DFT results

At the transition-state theory on rev-vdW-DF2//r2SCAN+rVV10 level, the reaction [CO2]H* + RuO4 → [CO2]ORuO2(OH)* at a full inhibitor layer of HCOOH (bound by HCOOH + OH* → CHO2* + H2O; 4.1 per nm²) on amorphous SiO$_{2}$ with 4.1 OH/nm² (1.45 nm² cell, gas at 10 Pa) (remark: not checked against measurements; an unconfirmed saddle; one patch of a glass that a learned potential made; the slab has a lower form; with estimated vibrations) shows an Arrhenius activation energy referenced to the adsorbed state at 250 °C of 0.63 eV, a log10 of the surface reaction rate constant relative to the adsorbed state, k in s⁻¹, T = 250 °C of 5.0, a log10 of the reverse rate constant in s⁻¹ at 250 °C of -7.1 and a log10 of the reactive uptake coefficient at 250 °C of -6.8. At the r2SCAN + T-matrix and Boltzmann transport level, Er incorporated on the C sublattice in 4H-SiC (P6₃mc, #186) (4H polytype, Er displaced from the quasi-cubic C site into a vacancy-interstitial-like configuration, q = +3, defect density 1e20 cm^-3, without phonon-carrier scattering) (remark: this method missed its lab check on dopants that give free carriers) shows an average phonon-defect relaxation rate 1/τ at 2 THz, mass mismatch only of 3.3 ns⁻¹, an average phonon-defect relaxation rate 1/τ at 3 THz, mass mismatch only of 36 ns⁻¹, an average phonon-defect relaxation rate 1/τ at 4 THz, mass mismatch only of 480 ns⁻¹, an average phonon-defect relaxation rate 1/τ at 6 THz, mass mismatch only of 170 ns⁻¹, an average phonon-defect relaxation rate 1/τ at 8 THz, mass mismatch only of 66 ns⁻¹ and an average phonon-defect relaxation rate 1/τ at 12 THz, mass mismatch only of 79 ns⁻¹.